DFT results

According to hybrid DFT (HSE06), C_i-As_Si in diamond cubic silicon (ground-state configuration in each charge state) has a lowest diagonal component of the elastic dipole tensor in its principal axes, for charge state -1 and a Fermi level at the valence band edge (positive if it swells the crystal) of -5.6 eV, an intermediate principal component of the defect elastic dipole in charge state -1, Fermi energy at the valence-band maximum, positive for a defect that expands the host of 1.7 eV and a highest principal component of the elastic dipole tensor, P_max (charge state -1, Fermi level at the valence band maximum, positive for expansion of the host) of 16.0 eV.
According to DFT (r2SCAN), P_Si-B_C in 4H-silicon carbide (ground-state configuration in each charge state) (remark: not checked against measurements) has a lowest principal elastic dipole moment at charge 0 (positive sign: defect expands the lattice) of 3.4 eV, an intermediate eigenvalue of the elastic dipole tensor in charge state 0 (positive for lattice expansion) of 3.4 eV and a largest principal value of the elastic dipole tensor in charge state 0 (positive for lattice expansion) of 3.7 eV.